DFT results

DFT-r2SCAN gives orthorhombic GaCaSr (Pnma) a number of electrons in occupied 4s states per Ga atom of 1.7, a centre of gravity of the occupied Ga 4s states with respect to the Fermi energy of -5.60 eV, a number of electrons in occupied 4p states per Ga atom of 3.5 and a centre of gravity of the occupied Ga 4p states with respect to the Fermi energy of -0.89 eV.
DFT-r2SCAN predicts that monoclinic Ta4GdO12 (Pm) has a number of electrons in occupied 5d states per Gd atom of 1.1, a band center ε_5d − E_VBM of occupied Gd states of -2.95 eV, a number of electrons in occupied 4f states per Gd atom of 7.1, a band center ε_4f − E_VBM of occupied Gd states of -2.60 eV, a number of electrons in occupied 5d states per Ta atom of 2.3 and a band center ε_5d − E_VBM of occupied Ta states of -3.83 eV.
r²SCAN+rVV10 predicts that monoclinic KCs2BP2 (C2/m) has a number of electrons in occupied 5p states per Cs atom of 6.0, a band center ε_5p − E_VBM of occupied Cs states of -8.99 eV, a number of electrons in occupied 3p states per K atom of 6.0, a band center ε_3p − E_VBM of occupied K states of -14.35 eV, a number of electrons in occupied 2p states per B atom of 2.5 and a number of electrons in occupied 3p states per P atom of 4.2.
DFT-r2SCAN gives cubic Co21Sc2B6 (Fm-3m) a number of electrons in occupied 3d states per Sc atom of 2.0, a centre of gravity of the occupied Sc 3d states with respect to the Fermi energy of -2.43 eV, a number of electrons in occupied 3d states per Co atom of 7.8, a centre of gravity of the occupied Co 3d states with respect to the Fermi energy of -2.59 eV, a number of electrons in occupied 2p states per B atom of 2.9 and a centre of gravity of the occupied B 2p states with respect to the Fermi energy of -4.62 eV.
DFT-r2SCAN predicts that monoclinic Al2La2Ge2C (C2/m) has a number of electrons in occupied 4p states per Ge atom of 3.1, a centre of gravity of the occupied Ge 4p states with respect to the Fermi energy of -2.35 eV, a number of electrons in occupied 2p states per C atom of 3.5 and a centre of gravity of the occupied C 2p states with respect to the Fermi energy of -2.65 eV.
DFT-r2SCAN gives orthorhombic Al5Cu2Ce (Immm) a number of electrons in occupied 5d states per Ce atom of 2.3, a centre of gravity of the occupied Ce 5d states with respect to the Fermi energy of -2.51 eV, a number of electrons in occupied 4f states per Ce atom of 1.2, a centre of gravity of the occupied Ce 4f states with respect to the Fermi energy of -0.46 eV, a number of electrons in occupied 3d states per Cu atom of 9.7 and a centre of gravity of the occupied Cu 3d states with respect to the Fermi energy of -4.34 eV.
r²SCAN+rVV10 gives orthorhombic RuI2Cl (Amm2) a number of electrons in occupied 4d states per Ru atom of 6.9, a centre of gravity of the occupied Ru 4d states with respect to the Fermi energy of -2.42 eV, a number of electrons in occupied 5p states per I atom of 5.0, a centre of gravity of the occupied I 5p states with respect to the Fermi energy of -2.72 eV, a number of electrons in occupied 3p states per Cl atom of 5.3 and a centre of gravity of the occupied Cl 3p states with respect to the Fermi energy of -4.01 eV.
r²SCAN+rVV10 predicts that triclinic C18H18N8NiO2 (P-1) has a number of electrons in occupied 2p states per N atom of 3.8, a band center ε_2p − E_VBM of occupied N states of -4.22 eV, a number of electrons in occupied 1s states per H atom of 0.7 and a band center ε_1s − E_VBM of occupied H states of -6.19 eV.